First-principles data

## Zn5PdCa2 (Cmcm)
r²SCAN results
density of electronic states at εF: 0.42 per eV per atom

## Ir2Cu (P-3m1)
r²SCAN results
density of electronic states at εF: 0.69 per eV per atom

## Sn2AlCa (I4/mmm)
r²SCAN results
density of electronic states at εF: 0.30 per eV per atom

## RuTa15 (Pm-3m)
r²SCAN results
density of electronic states at εF: 1.11 per eV per atom

## Hf2W3Si4 (P21/c)
r²SCAN results
density of electronic states at εF: 0.51 per eV per atom

## Sr2Au6InGa (C2/m)
r²SCAN results
density of electronic states at εF: 0.39 per eV per atom

## Sc2CH2 (P-3m1)
r²SCAN results
density of electronic states at εF: 0.10 per eV per atom

## ordered Sc3GeSe1.5S0.5 (C2/m)
r²SCAN results
density of electronic states at εF: 0.32 per eV per atom

## ZnIn6Sn2 (C2/m)
r²SCAN results
density of electronic states at εF: 0.42 per eV per atom

## Sc5ZrZn6 (Cmmm)
r²SCAN results
density of electronic states at εF: 0.67 per eV per atom

## Pu3Zn22 (I41/amd)
r²SCAN results
density of electronic states at εF: 0.45 per eV per atom

## AlGa12Mg3 (P4/mmm)
r²SCAN results
density of electronic states at εF: 0.32 per eV per atom

## Al4Zn4La3 (Immm)
r²SCAN results
density of electronic states at εF: 0.58 per eV per atom

## IrNi2Nb2 (P4/mbm)
r²SCAN results
density of electronic states at εF: 0.38 per eV per atom

## Au2Ca2Ge (C2/c)
r²SCAN results
density of electronic states at εF: 0.27 per eV per atom

## SnTi2 (Cmcm)
r²SCAN results
density of electronic states at εF: 0.67 per eV per atom

## ordered Ba2.5Sr0.5Ag (Immm)
r²SCAN results
density of electronic states at εF: 0.88 per eV per atom

## TiInTe2 (R3m)
r2SCAN+rVV10 results
density of electronic states at εF: 0.16 per eV per atom

## NiMnYSi2 (I-4m2)
r²SCAN results
density of electronic states at εF: 0.42 per eV per atom

## MgCo2Ga (P4/mmm)
r²SCAN results
density of electronic states at εF: 0.49 per eV per atom

## Bi2CrZr3Hf3 (P-62m)
r²SCAN results
density of electronic states at εF: 0.68 per eV per atom

## ordered Mg1.5Zn4.5Ga (Immm)
r²SCAN results
density of electronic states at εF: 0.25 per eV per atom

## SnPtPd4 (Cmmm)
r²SCAN results
density of electronic states at εF: 0.57 per eV per atom

## Sn5Ni4Mg (C2/m)
r²SCAN results
density of electronic states at εF: 0.36 per eV per atom